DFT results

## MgCdZnO3 (space group Cm)
DFT (LDA) results
mean electron effective mass: 0.16 m_e

## NaHZnP2O7 (space group P-1), +3% uniaxial strain along [100]
DFT-PBE results
mean electron effective mass: 0.49 m_e

## rhombohedral Na3K2F5 (space group #166)
DFT-PBEsol results
mean electron effective mass: 0.55 m_e

## rhombohedral Li2BiNbO6 (space group #146)
DFT-PBE results
mean electron effective mass: 0.77 m_e